Simulation summary

a-GaZnO (Ga:Zn = 1:5), O atom (bonded to 4 Zn at 1.95 to 2.00 Å), defect-free quenched configuration #2
functional: LAK on r²SCAN geometries
remark: such values missed their lab check; a learned potential made the glass; the sign means little, as η is near 1
¹⁷O quadrupolar coupling constant C_Q: 1.65 MHz

amorphous HfO2 with 6.7 OH per nm², N atom (bonded to 2 H and C, and to Hf of the surface; donating an H bond to O) of intact adsorbed aniline, coverage 0.84 per nm²
functional: HSE06 ΔSCF on r²SCAN+rVV10 geometries
remark: its lab check passed, but had no case like this; one small patch, and a learned potential made the glass
N 1s core-electron binding energy (CEBE) from the adsorbate-free substrate's vacuum level on a scale anchored to one measured line: 404.38 eV

β-silicon nitride, substitutional Bi impurity at the Si site, charge -1, atom: Si with 4 N at 1.62 to 1.78 Å, 2.9 Å from the defect
functional: HSE06 ΔSCF on r²SCAN geometries
remark: such values missed their lab check; the frozen core may make Si's shifts 10 to 20% too large
change in silicon 2p binding energy from its perfect-crystal value: -1.52 eV

the aqueous cleavage of the Si-Si bond of Si(OH)3-SiH3 (a cluster model of silicon) by HF2⁻, 3 further explicit waters, etchant at 1 mol/L, associative path
functional: ωB97M-V/C-PCM//B3LYP-D4
remark: this method missed its lab check; the change with temperature is unreliable
log10 of the Eyring rate constant per bond (s⁻¹) at 80 °C and 1 M etchant: 4.0

methylated amorphous SiO2 with 2.8 Si-CH3/nm² and 1.4 OH/nm² (model of SiOCH), reaction O-H* + Hf(NMe2)4 → O-Hf(NMe2)3* + HNMe2 (Hf(NMe2)4 = tetrakis(dimethylamido)hafnium), supercell area 1.45 nm², p_gas = 10 Pa
functional: transition-state theory on optB88-vdW//r²SCAN+rVV10
remark: not checked against measurements; an upper limit; one patch of a glass that a learned potential made; the slab may have a lower form
Arrhenius-form activation energy for release of the gaseous product from the surface at 250 °C: 0.73 eV
log10(k_des/s⁻¹) of the gaseous product at 250 °C: 10.7

cleavage of the Si–O bond by aqueous OH⁻ in the Si(OH)3-OSiH3 cluster model of SiO2, no further explicit waters, etchant at 1 mol/L, associative path
functional: r²SCAN-D4/SMD//B3LYP-D4
remark: this method missed its lab check; with so few waters the separated reactants lie too high, so the etchant seems too reactive
ΔG‡(25 °C, largest rise from reactants or any earlier minimum): 55.7 kJ mol⁻¹
log10 of the Eyring rate constant per bond (s⁻¹) at 25 °C and 1 M etchant: 3.0

Al(111) slab, initially bare, with S surface coverage of 1.2 atoms per square nanometre, reaction H2S(g) → S(surface) + H2(g), periodic surface cell, 0.83 nm² in area
functional: r²SCAN+rVV10
remark: this method missed its lab check
average ΔE of reaction over the coverage range from zero to the present coverage: -1.94 eV

clean (101) surface of anatase TiO2, etch step NF3(g) → F (on 1 Ti) + F (on 2 Ti) + NF (on 1 O), which frees NOF (NF3 breaking its N-F bond), periodic surface cell, 1.16 nm² in area
functional: transition-state theory on rev-vdW-DF2//r²SCAN+rVV10
remark: not checked against measurements
lg(r/s⁻¹) per free surface site at 25 °C, starting from the gas at a pressure of 1 Torr: -3.1
lg(r/s⁻¹) per free surface site at 250 °C, starting from the gas at a pressure of 1 Torr: -1.0
lg(r/s⁻¹) per free surface site at 600 °C, starting from the gas at a pressure of 1 Torr: 0.2
log10 k_ads→TS (s⁻¹) at 25 °C, adsorbed state as reactant: 3.9
log10 k_ads→TS (s⁻¹) at 250 °C, adsorbed state as reactant: 7.5
log10 k_ads→TS (s⁻¹) at 600 °C, adsorbed state as reactant: 9.5

single W vacancy in suspended monolayer 2H-WSe2 subjected to 4% equibiaxial tension
functional: rev-vdW-DF2
remark: such values missed their lab check
(+/0) thermodynamic transition level above the valence band edge: -0.22 eV
(+/0) thermodynamic transition level below the conduction band edge: 1.31 eV
(+1/0) transition level referenced to vacuum: -5.64 eV
(0/-) thermodynamic transition level above the valence band edge: 0.82 eV
(0/-) thermodynamic transition level below the conduction band edge: 0.27 eV
(0/-1) transition level referenced to vacuum: -4.60 eV

NiAl(110) with 1.1 F per nm² on its terrace, etch step *NiF + *F → NiF2(g) (the Ni is an adatom, and takes F from the terrace), 0.92 nm² cell
functional: RPBE//r²SCAN+rVV10
remark: not checked against measurements; the saddle may be that of another motion
E_act: 0.14 eV
reverse activation energy from the adsorbed products: 0.02 eV

gas-phase dissociation Mo(MeCp)(CO)2 → Mo(MeCp)(CO) + CO
functional: ωB97M-V//ωB97X-D3(BJ)
remark: not checked against measurements; a ground state's spin is unsure
dissociation energy at 0 K: 1.95 eV

La,Ga-codoped polar orthorhombic (Pca2_1) Hf0.5Zr0.5O2 with La on 3.12% and Ga on 3.12% of the cation sites and compensating vacancies on 1.56% of the O sites, zero pressure, single Hf15Zr15LaGaO63 SQS realization, lowest switching path found with all atoms free to move independently, 32 f.u.
functional: r²SCAN+rVV10
remark: not checked against measurements; the saddle is unconfirmed
energy barrier for polarization reversal: 32.5 meV per formula unit